Simulation summary

Within PBE, monoclinic HfWO4 in P21, #4 is found to have a formation enthalpy of -2.52 eV atom⁻¹.
Within LDA, L11 NiCu is found to have a formation enthalpy of 0.00 eV atom⁻¹.
TiGeCSi in P3m1 was studied in MACE-MPA-0 (machine-learned potential) (remark: doubtful: it relaxed to a cell whose proportions differ from the given one's by over 8%), where its formation enthalpy equals -0.01 eV atom⁻¹.
Within PET-OMAD-S (machine-learned potential), Au4Cu in C2/m is found to have a formation enthalpy of -0.01 eV atom⁻¹.
hexagonal LuTe in P63/mmc, #194 was studied in PET-OMAD-S (machine-learned potential), where its formation enthalpy equals -1.12 eV atom⁻¹.
Within SevenNet-0 (machine-learned potential), trigonal Mg3ZnCd2S3Se3 in P31m, #157 is found to have a formation enthalpy of -1.01 eV atom⁻¹.
Within PBEsol, K4I3Cl in Pm-3m is found to have a formation enthalpy of -1.68 eV atom⁻¹.
orthorhombic OsB2 was studied in PBE, where its formation enthalpy equals -0.20 eV atom⁻¹.